binary-encounter-Bethe (BEB) theory on G0W0 levels//ωB97X-D3(BJ) run on gaseous BiPh2, name: diphenylbismuth (remark: not checked against measurements) finished: electron-impact TICS at 8 eV = 0.206 Å², electron-impact TICS at 10 eV = 1.37 Å², electron-impact TICS at 12 eV = 3.77 Å², electron-impact TICS at 15 eV = 8.02 Å², electron-impact TICS at 20 eV = 15.4 Å², electron-impact TICS at 30 eV = 25.5 Å²
binary-encounter-Bethe (BEB) theory on G0W0 levels//ωB97X-D3(BJ) run on gaseous Mo(iPrCp)H2, name: dihydrido(isopropylcyclopentadienyl)molybdenum (remark: not checked against measurements) finished: electron-impact TICS at 8 eV = 0.0356 Å², electron-impact TICS at 10 eV = 0.795 Å², electron-impact TICS at 12 eV = 2.43 Å², electron-impact TICS at 15 eV = 5.69 Å², electron-impact TICS at 20 eV = 11.8 Å², electron-impact TICS at 30 eV = 20.1 Å²
binary-encounter-Bethe (BEB) theory on G0W0 levels//ωB97X-D3(BJ) run on gaseous Hf(NCO)2, name: bis(isocyanato)hafnium (remark: not checked against measurements) finished: electron-impact TICS at 8 eV = 0.162 Å², electron-impact TICS at 10 eV = 0.880 Å², electron-impact TICS at 12 eV = 1.62 Å², electron-impact TICS at 15 eV = 3.18 Å², electron-impact TICS at 20 eV = 5.94 Å², electron-impact TICS at 30 eV = 9.94 Å²
binary-encounter-Bethe (BEB) theory on G0W0 levels//ωB97X-D3(BJ) run on gaseous LiMe, name: methyllithium (remark: not checked against measurements) finished: electron-impact TICS at 8 eV = 0.154 Å², electron-impact TICS at 10 eV = 0.767 Å², electron-impact TICS at 12 eV = 1.36 Å², electron-impact TICS at 15 eV = 2.59 Å², electron-impact TICS at 20 eV = 4.10 Å², electron-impact TICS at 30 eV = 5.82 Å²
binary-encounter-Bethe (BEB) theory on G0W0 levels//ωB97X-D3(BJ) run on gaseous Ni(dmap)2, name: bis(1-dimethylamino-2-propoxo)nickel (remark: not checked against measurements) finished: electron-impact TICS at 8 eV = 0.127 Å², electron-impact TICS at 10 eV = 0.955 Å², electron-impact TICS at 12 eV = 2.33 Å², electron-impact TICS at 15 eV = 6.14 Å², electron-impact TICS at 20 eV = 14.8 Å², electron-impact TICS at 30 eV = 27.9 Å²
binary-encounter-Bethe (BEB) theory on G0W0 levels//ωB97X-D3(BJ) run on gaseous ZrMeF2, name: difluoro(methyl)zirconium (remark: not checked against measurements) finished: electron-impact TICS at 8 eV = 0.0658 Å², electron-impact TICS at 10 eV = 0.354 Å², electron-impact TICS at 12 eV = 0.819 Å², electron-impact TICS at 15 eV = 1.60 Å², electron-impact TICS at 20 eV = 3.78 Å², electron-impact TICS at 30 eV = 6.79 Å²
binary-encounter-Bethe (BEB) theory on G0W0 levels//ωB97X-D3(BJ) run on gaseous Mo(CO)4(PMe3), name: tetracarbonyl(trimethylphosphine)molybdenum (remark: not checked against measurements) finished: electron-impact TICS at 8 eV = 0.330 Å², electron-impact TICS at 10 eV = 1.59 Å², electron-impact TICS at 12 eV = 2.99 Å², electron-impact TICS at 15 eV = 5.50 Å², electron-impact TICS at 20 eV = 12.3 Å², electron-impact TICS at 30 eV = 22.1 Å²
binary-encounter-Bethe (BEB) theory on G0W0 levels//ωB97X-D3(BJ) run on gaseous HfCp(NMe2)3, name: (cyclopentadienyl)tris(dimethylamido)hafnium (remark: not checked against measurements) finished: electron-impact TICS at 8 eV = 0.148 Å², electron-impact TICS at 10 eV = 1.69 Å², electron-impact TICS at 12 eV = 3.84 Å², electron-impact TICS at 15 eV = 8.38 Å², electron-impact TICS at 20 eV = 18.0 Å², electron-impact TICS at 30 eV = 31.6 Å²